First-principles data

At the DFT (r2SCAN) level, ZnAlInO4 [Imma] shows a maximum zone-centre vibrational frequency of the computational cell of 670.0 1/cm and a ZnAl2O4–ZnIn2O4 mixing energy (Fd-3m endmembers as reference) of 71.15 meV atom⁻¹. At the HISS level, MnSiO3 [R-3] (-0.8% biaxial strain in the (0001) plane) shows a theoretical minimum direct energy gap of 6.822 eV, a maximum site-projected spin moment of 4.338 μ_B, a ΔE vs. the undeformed cell of 2.011 meV atom⁻¹ and a mean in-plane stress σ∥ (positive = tensile) of -4.340 GPa. According to r2SCAN+D3(BJ), CdLa2N2 [I4/mmm, No. 139] has an atomic volume of 19.4 A^3/atom. According to DFT (r2SCAN), pyrite-type PtSb2 [Pa-3] (-2.25% biaxial strain in the (001) plane, other dimensions held) has a DOS within ~0.4 eV of EF of 0.115 states/eV per atom, a ΔE vs. the undeformed cell of 23.06 meV atom⁻¹ and a mean in-plane stress σ∥ (positive = tensile) of -7.620 GPa. At the DFT-PBEsol level, AlN6ScY4 [C2/m, No. 12] shows a bulk elastic modulus of 179 GPa. At the PET-OMat-S (machine-learned potential) level, HfMo6Nb [P4/mmm, No. 123] shows a lowest Γ-point phonon frequency excluding acoustic modes (imaginary reported as negative) of 120.4 1/cm. According to DFT (r2SCAN), Ga2In3P2Sb3 [R3m, No. 160] (-1% uniaxial strain along [0001]) has a ΔE vs. the undeformed cell of 0.883 meV atom⁻¹ and a tension-positive uniaxial stress of -0.980 GPa. At the BLYP level, PdPt5 [Cmmm, No. 65] shows an atomic volume of 16.6 A^3/atom.